First-principles data

InN (P63/mmc, hexagonal) by DFT (PBE) -> polycrystalline shear modulus in the Voigt-Reuss-Hill approximation 33.15 GPa, Young's modulus (Voigt–Reuss–Hill average) 92.53 GPa, energy difference ΔE with respect to the wurtzite phase 376.0 meV per atom, Poisson's ratio (Hill) 0.396
K4PtPdF12 (R-3m, rhombohedral) by PET-MAD-S 1.6 (machine-learned potential) -> polycrystalline shear modulus in the Voigt-Reuss-Hill approximation 12.33 GPa, Young's modulus (Voigt–Reuss–Hill average) 31.50 GPa, C11 40.08 GPa, C12 15.34 GPa, C13 15.17 GPa, C33 40.97 GPa